First-principles data

OH-terminated amorphous HfO2 (6.7 OH nm⁻²), Mo atom (in a molecule with no bond to the surface; bonded to 6 C) of intact adsorbed Mo(CO)6, adsorbed at an areal density of 0.84/nm² by r2SCAN+rVV10 (remark: one small patch, and a learned potential made the glass) → shortest Mo–C bond 2.04 angstrom, maximum Mo–C bond length 2.07 angstrom, height above the topmost non-hydrogen atom of the adsorbate-free surface 1.1 angstrom